hexagonal La2O3 (P-3m1), vacancy of O, charge -1, spin 1/2, on the O site with 6 La at a mean 2.73 Å, about C3v symmetry, nucleus: La with 7 O at 2.37 to 2.82 Å, with the most spin, mean of 3 alike by DD-PBE0 on HSE06 geometries (remark: hardly checked against measurements for such a metal; this charge is never the stable one; the defect's images may have set the spin's place; the orbital term is left out, and may be large; the isotropic part lacks core polarization) => ¹³⁹La isotropic hyperfine coupling constant -6.08 MHz, lanthanum-139 axial hyperfine parameter b (with A∥ = a + 2b) 4.77 MHz
monoclinic HfO2, La dopant on a Hf site (LaHf), charge 0, spin 1/2, about C1 symmetry, nucleus: La with 7 O at 2.24 to 2.44 Å, part of the defect, 2.36 Å from the atom with the most spin by PBEsol on HSE06 geometries (remark: the isotropic part lacks core polarization) => ¹³⁹La isotropic hyperfine coupling constant 98.2 MHz, lanthanum-139 axial hyperfine parameter b (with A∥ = a + 2b) 48.2 MHz